Computed values

CrPt2Al (P4/mmm), on the lattice of CrPt2Ga | DFT-HSE06 | D(E) averaged from about 0.4 eV below to about 0.4 eV above E_F: 0.216 states/eV per atom | maximum site-projected spin moment: 3.785 Bohr magnetons
tetragonal Ti2WZr (P4/mmm, no. 123) | DFT-HSE06 | D(E) averaged from about 0.2 eV below to about 0.2 eV above E_F: 1.053 states/eV per atom | average electron speed at the Fermi level: 4.077 10⁵ m/s
tetragonal AuH6LiRb2 (I4/mmm, no. 139) | HSE12 | computed energy gap: 3.94 eV
orthorhombic CrNiW (Imma, no. 74), (010) biaxial strain, ε = -2% | DFT-r2SCAN | volume: 12.2 Å^3/atom